Q: What does HSE06 on r2SCAN+rVV10 geometries give for Si substituting for Hf at the 180° domain wall on (010) in ferroelectric orthorhombic (Pca2_1) HfO2 (polar layers in register with the tetragonal pattern kept, +1% biaxial strain normal to the polar axis, 0 charge state, defect at non-polar parent-cell coordinates (0, 0, 0), one defect per 53 Å² wall area) (remark: not checked against measurements)?
A: The size of its energy difference between the two domains is 0.001 eV.